DFT results

H atom transfer from adsorbed Ni(CH2CHCH2)2 to the Si-terminated NiSi2(111) surface, leaving Ni(CH2CHCH2)(CH2CHCH)* by rev-vdW-DF2 (remark: this method missed its lab check) → forward activation barrier from the adsorbed reactant 1.34 eV, ETS − E(gas-phase reactant) -1.55 eV
dissociation of adsorbed Hf(NH)I into adsorbed HfNI and H on the Hf/N-terminated HfN(100) surface by optB88-vdW//rev-vdW-DF2 (remark: the same calculation in rev-vdW-DF2 missed its lab check; the program warned about an electronic state; the barrier may be too low, as DFT didn't follow the whole path) → forward activation barrier from the adsorbed reactant 1.10 eV
surface reaction Al(CH3)2_ads → Al(CH3)_ads + CH3_ads at the Al/Ir-terminated (110) surface of IrAl by rev-vdW-DF2 (remark: this method missed its lab check) → forward activation barrier from the adsorbed reactant 0.22 eV
scission of surface-bound CH3C(O)2CC(C)O into surface-bound CH3C(O)O and CC(C)O on Mo(110) by RPBE//rev-vdW-DF2 → forward activation barrier from the adsorbed reactant 0.56 eV
CHCHC(CHC)CHCH(a) → CHCHC(CHC)CHC(a) + H(a) on the Co(0001) facet by optB88-vdW//rev-vdW-DF2 (remark: the same calculation in rev-vdW-DF2 missed its lab check) → forward activation barrier from the adsorbed reactant 0.52 eV
the reaction AlCl4* → AlCl3* + Cl* on Al/Ni-terminated NiAl(110) by r²SCAN+rVV10//rev-vdW-DF2 (remark: the same calculation in rev-vdW-DF2 missed its lab check) → forward activation barrier from the adsorbed reactant 0.65 eV
the reaction SiBr2I* → SiBrI* + Br* on Si-terminated hexagonal MoSi2(10-11) by r²SCAN+rVV10//rev-vdW-DF2 (remark: the same calculation in rev-vdW-DF2 missed its lab check; the surface itself rearranges) → forward activation barrier from the adsorbed reactant 0.38 eV
surface decomposition of CH4* to CH3* + H* on the Al termination of θ-CuAl2(001) by rev-vdW-DF2 (remark: this method missed its lab check) → forward activation barrier from the adsorbed reactant 1.43 eV, ETS − E(gas-phase reactant) 1.31 eV
Mo(NH2)(CO)* → Mo(NH2)* + CO* on the Mo/N-terminated β-Mo2N(001) surface by r²SCAN+rVV10//rev-vdW-DF2 (remark: the same calculation in rev-vdW-DF2 missed its lab check) → forward activation barrier from the adsorbed reactant 0.69 eV
HCHO(a) → CH2(a) + O(a) on the Rh(111) facet by r²SCAN+rVV10//rev-vdW-DF2 (remark: the same calculation in rev-vdW-DF2 missed its lab check; the slab's lower magnetic state isn't used) → forward activation barrier from the adsorbed reactant 1.14 eV, ETS − E(gas-phase reactant) -0.25 eV
N(CH3)2(ads) → CH3NCH2(ads) + H(ads) on HfSi(210) (Si termination, b < c < a setting) by r²SCAN+rVV10//rev-vdW-DF2 (remark: the same calculation in rev-vdW-DF2 missed its lab check) → forward activation barrier from the adsorbed reactant 0.95 eV
surface step SiH2N(CH3)2(ads) → SiHN(CH3)2(ads) + H(ads) on CsCl-structured RuSi(110) with mixed Ru/Si termination by optB88-vdW//rev-vdW-DF2 (remark: the same calculation in rev-vdW-DF2 missed its lab check) → forward activation barrier from the adsorbed reactant 0.49 eV